Computed values

1. [Pb(NH₃)₅]²⁺ complex in water, roughly square pyramidal, singlet: ωB97M-V/SMD//B3LYP-D4 with no outer waters lowest Wiberg bond order from Pb to ammonia 0.27, highest Wiberg bond order from Pb to ammonia 0.37